Calculated properties

Formula  Symmetry  Case  Functional  Remark  Result
hexagonal Ru  P6<sub>3</sub>/mmc  tensile loading in the [2-1-13] direction, uniaxial stress state  r2SCAN  -  true stress at 1% elongation 5.11 GPa; true stress at 2.5% elongation 12.1 GPa; true stress at 5% elongation 21.8 GPa
amorphous In-Ga-Zn-O (In:Ga:Zn = 1:4:1)  -  O atom (bonded to 3 Ga and 1 Zn at 1.87 to 2.12 Å), defect-free, melt-quenched sample 5  r2SCAN  such values missed their lab check; a learned potential made the glass  ¹⁷O quadrupole coupling constant (C_Q) -3.01 MHz; quadrupolar asymmetry 0.21
clean W(110)  -  Cl atom (bonded to Zr, and to 3 W of the surface) of intact adsorbed ZrCl4, adsorption density 0.88 nm⁻²  PBEsol ΔSCF on r2SCAN+rVV10 geometries  not checked against measurements; partly dissociated, with a bond stretched by over 18%  BE(Cl 2p3/2) + Φ(adsorbate-free surface) − BE(Cl 2p3/2, Cl bonded to Zr in ZrCl<sub>4</sub> gas) -1.38 eV
cubic PtAl<sub>2</sub>  Fm-3m  fluorite structure, [100] tension superimposed on a constant hydrostatic tension of 2 GPa, other stress components relaxed, stress and strain relative to the hydrostatic state  r2SCAN  -  true stress at 1% elongation 0.94 GPa; true stress at 2.5% elongation 2.27 GPa; true stress at 5% elongation 4.37 GPa; true stress at 7.5% elongation 6.30 GPa
3C-SiC  F-43m  Bi atom occupying a Si lattice site, q = +1  PBEsol (partly with r2SCAN force constants) + T-matrix  not checked against measurements; the defect's scattering is probably a little low; a charged defect's resonance can depend on the cell's size; from a small supercell, whose images affect the defect strongly  lowest resonant phonon-scattering frequency, sharp or broad, from the scattering phase shifts 3.4 THz
Si  Fd-3m  ordered substitutional alloy with Mg occupying 1/16 of the Si sites, charge-neutral Si<sub>15</sub>Mg cell with F-43m symmetry, sheared on the (111) plane in the [11-2] direction, remaining stresses relaxed to zero  PBEsol  not checked against measurements; the structure may change to another form before the highest stress; the unstrained cell is only metastable, so the peak may mark the guest's rearrangement and not the crystal's failure; earlier instabilities weren't tested; the guest probably rearranges at a first, lower peak  ideal shear strength (a later, higher peak of the true stress) 3.69 GPa
Si(CH<sub>3</sub>)<sub>3</sub>(OC(CH<sub>3</sub>)(CHC(CH<sub>3</sub>)(O)))* → Si(CH<sub>3</sub>)<sub>2</sub>(OC(CH<sub>3</sub>)(CHC(CH<sub>3</sub>)(O)))* + CH<sub>3</sub>* on the Cu(111) surface  -  -  harmonic transition-state theory on RPBE//rev-vdW-DF2  the reactant is unbound in this method, so this means little  base-10 logarithm of the forward reaction rate constant in s⁻¹ at 200 °C -12.6; base-10 logarithm of the forward reaction rate constant in s⁻¹ at 300 °C -8.3; base-10 logarithm of the forward reaction rate constant in s⁻¹ at 400 °C -5.3
bare monoclinic HfO2(-111)  -  O atom (in C3H7O; bonded to C, and to Hf of the surface) of the adsorbed product of the step Ti(OiPr)4 → Ti(OiPr)3* + OiPr*, coverage 0.76 per nm²  HSE06 ΔSCF on r2SCAN+rVV10 geometries  its lab check passed, but had no case like this; the product may have lower forms  O 1s binding energy (referenced to the vacuum level of the adsorbate-free surface, calibrated to one measured line) 535.30 eV; O 1s CLS relative to the substrate component -0.18 eV
2H-WSe<sub>2</sub>  P6<sub>3</sub>/mmc  vacancy–N defect pair (Vac<sub>Se</sub>–N<sub>Se</sub>), 2H polytype, at the measured lattice, charge -1, C1 symmetry, local vibrational mode: the 3rd highest of 4  PBEsol  the ground state's spin is unsure  ω<sub>harm</sub> 536 cm^-1
amorphous In-Ga-Zn-O (In:Ga:Zn = 3:1:2)  -  O atom (bonded to 3 In and 1 Zn; 3.84 Å from the defect) at interstitial H (charge +1; as a hydroxyl; nearest metals Zn at 2.5 Å, In at 2.5 Å, In at 2.8 Å, In at 2.9 Å and Ga at 2.9 Å)  LAK on r2SCAN geometries  such values missed their lab check; a learned potential made the glass  ¹⁷O quadrupole coupling constant (C_Q) 4.43 MHz
amorphous In-Ga-Zn-O (In:Ga:Zn = 2:1:3)  -  O atom (bonded to 3 In and 1 Ga; 3.30 Å from the defect) at an O vacancy (charge 0; the missing O was bonded to 2 In and 1 Zn; nearest metals In at 2.0 Å, Zn at 2.3 Å, In at 2.6 Å, Zn at 2.6 Å and In at 3.0 Å)  r2SCAN  not checked against measurements; a learned potential made the glass; it may ionize in a larger cell; with the core hole its sign may differ  initial-state O 1s core-level shift (CLS) from the mean O binding energy in the defect-free film 0.27 eV; ΔE<sub>B</sub>(O 1s, initial state) with respect to the same site in the defect-free cell -0.04 eV
amorphous indium zinc oxide with an atomic In:Zn ratio of 2:1  -  In atom (bonded to 6 O; 3.87 Å from the defect) at an O vacancy holding one H (charge -1; as H on metal; the missing O was bonded to 3 In; nearest metals In at 1.7 Å, In at 1.9 Å, In at 2.2 Å, In at 3.3 Å and In at 3.7 Å)  HSE06 on r2SCAN geometries  such values missed their lab check, which had only other elements; a learned potential made the glass; it may ionize in a larger cell; metals trap two of the electrons, and in HSE06 such forms are almost never as stable as charge +1  indium-115 quadrupolar coupling C_Q -323 MHz
aqueous etching reaction in which HF acts with ethanoic acid to split the Si–N bond of Si(NH<sub>2</sub>)<sub>2</sub>(OH)-NHSiH<sub>3</sub> (a model cluster for Si3N4)  -  associative mechanism, 3 additional explicit waters, preformed etchant complex at 1 mol/L  r2SCAN-D4/SMD//B3LYP-D4  this method missed its lab check; in ωB97M-V/SMD it lies below a neighboring minimum, so is no barrier from that side  ΔG‡(TS2, H transfer) measured from the separated reactants at 25 °C -66.5 kJ/mol; ΔG‡ of TS4 (H transfer) measured from the separated reactants at 25 °C -76.3 kJ/mol
gas-phase formation of Rh(CH<sub>3</sub>)<sub>2</sub>F<sub>4</sub> and Al(CH<sub>3</sub>)<sub>2</sub>F from Rh(CH<sub>3</sub>)F<sub>5</sub> and Al(CH<sub>3</sub>)<sub>3</sub> via ligand exchange  -  -  transition-state theory with Eckart tunneling on PW6B95-D3(BJ)//ωB97X-D3(BJ)  not checked against measurements; in ωB97M-V at 300 °C it's limited by collisions, so only an upper bound; a species has a lower, rearranged form; needs a change of spin, so may be far slower; a far lower saddle may exist; overstated, as the saddle lies below the reactants; the pair may be trapped as a complex; a path in another spin may be far faster; a species is a high-lying quartet, not what would really form  log10 of the second-order rate constant (cm^3 molecule^-1 s^-1) for the S = 3/2 pathway at 100 °C in the infinite-pressure limit -9.5; log10 of the second-order rate constant (cm^3 molecule^-1 s^-1) for the S = 3/2 pathway at 200 °C in the infinite-pressure limit -9.5; log10 of the second-order rate constant (cm^3 molecule^-1 s^-1) for the S = 3/2 pathway at 300 °C in the infinite-pressure limit -9.4; log10 of the second-order rate constant (cm^3 molecule^-1 s^-1) for the S = 3/2 pathway at 400 °C in the infinite-pressure limit -9.4
Rh(MeCp) adsorbed on Rh(211) precovered with 5.6 O per nm²  -  A = 1.07 nm²  rev-vdW-DF2  this method missed its lab check on clean surfaces; the search may have missed a lower arrangement of the layer  E<sub>f</sub> [reference phases: Rh(s), CH<sub>4</sub>(g), H<sub>2</sub>(g)] 4.77 eV
OH-terminated amorphous SiO<sub>2</sub> (4.1 OH nm⁻²)  -  adsorbed product of the step O-H* + O-Sb(OEt)2* → (O)2Sb(OEt)* + EtOH (earlier: Sb(OEt)3 binds at O-H and loses OEt as EtOH), adsorption density 0.69 nm⁻²  r2SCAN on r2SCAN+rVV10 geometries  one small patch, and a learned potential made the glass; the surface is metastable, as it has a lower form; the product may have lower forms  adsorbate-induced vacuum level shift relative to the adsorbate-free surface -0.07 eV